Simulation summary

Ba5Ta4O15 [P-3m1], Sc substituting for Ta (3-fold site), 1 in 4 | DFT (r2SCAN) | lattice constant a: 5.793 angstrom | unit-cell edge length c: 12.03 angstrom | average of the 3 shortest interatomic distances from the doping site: 2.050 angstrom | relative change in volume per atom: 1.323 %
SnWV(101) surface [I4/mmm], 6.2 Å thick | DFT (PBEsol) | surface energy per unit area: 2.27 J/m^2
TaHf₂Te₆ [C2/m], free-standing 2D crystal, 2L | BEEF-vdW | calculated band-gap energy: 0.00 eV
InAuHf [F4̄3m], substitutional Ag impurity at the Au site (AgAu), 1 of 16 replaced | PET-OMat-S (machine-learned potential) | substitution energy E_sub: 1.30 eV
Ti₂FeO₅ [P1̄], neutral O vacancy (VO) (next to 1 Fe and 3 Ti), 32 atoms per supercell | r²SCAN0 | calculated largest Eg near the Fermi energy: 2.555 eV | calculated energy of the lowest unoccupied state relative to the highest occupied state: 2.555 eV | total magnetic moment per cell: 0.000 Bohr magnetons | maximum atom-resolved spin moment: 3.642 Bohr magnetons
CaLa2O4 [Fd-3m], Cl substituting for O, 1 in 16 | r²SCAN+rVV10 | total magnetic moment per cell: 1 Bohr magnetons | maximum atom-resolved spin moment: 0.094 Bohr magnetons
Cu₃Co₄ [R3̄m] | PET-OMat-S (machine-learned potential) | lowest zone-center optical phonon frequency (negative if imaginary): 52.66 1/cm
AgInTe2 [I-42d], Au substituting for In, 1 in 8 | DFT (PBEsol) | substitution energy E_sub: 1.30 eV
V₃Se₄(110) surface [C2/m], 12.8 Å thick | PET-OMat-S (machine-learned potential) (remark: not the ground state) | surface energy per unit area: 0.67 J/m^2
Pt₃Co₂ [I4/mmm], substitutional Mn impurity at the Co site (MnCo), 1 of 10 replaced | DFT (PBEsol) | DOS within ~0.4 eV of EF: 1.096 states/eV per atom | degree of spin polarisation around EF: -37.41 % | total magnetic moment per cell: 25.88 Bohr magnetons | maximum atom-resolved spin moment: 3.360 Bohr magnetons
HgZn3S4 [P3m1] | hybrid DFT (HSE06) | lattice constant a: 3.911 angstrom | unit-cell edge length c: 12.90 angstrom | ρ_calc: 5.101 g/cm³ | average nearest-neighbor distance ⟨dNN⟩: 2.369 angstrom | minimum interatomic distance: 2.336 angstrom
MnCdBr₄ [R3̄m], neutral H interstitial (Hᵢ), 24 atoms per supercell | DFT-LDA | total magnetic moment per cell: 19 Bohr magnetons | maximum atom-resolved spin moment: 4.334 Bohr magnetons
YMnAl3 [Pm-3m] | PET-OMat-S (machine-learned potential) | bulk modulus K: 81 GPa
NiAsO₂ [P1], neutral Ni vacancy (VNi) (next to 3 As and 2 O), 32 atoms per supercell | DFT (r2SCAN) (remark: not the ground state) | total magnetic moment per cell: 7.992 Bohr magnetons | maximum atom-resolved spin moment: 1.606 Bohr magnetons
Cu₆AgIr [P4/mmm], neutral Cu-on-Ir antisite defect (CuIr), 32-site supercell, all Δμ = 0 relative to the elemental phases | hybrid DFT (HSE06) (remark: doubtful: it includes the strain energy of another functional's geometry) | formation energy: -0.82 eV
FeGa₃Cu₄S₈ [C2] | MACE-MPA-0 (machine-learned potential) | shear modulus (VRH average): 29.48 GPa | polycrystalline Young's modulus (Hill): 77.94 GPa | highest zone-center phonon frequency of the computed cell: 327.9 1/cm | ν (Hill average): 0.322 | longitudinal sound velocity vl (polycrystalline): 5.149 km/s | vt (polycrystal): 2.639 km/s